DFT results

Sc3VRu4 (space group P4/mmm, #123) | LAK | near-Fermi-level density of states (DOS, window half-width ≈ 0.2 eV) 0.425 states/eV per atom
PbSn3Te3Se (space group Amm2) | PET-OMAD-S (machine-learned potential) | lowest q = 0 optical phonon frequency ν_opt (minus sign if imaginary) -37.09 cm⁻¹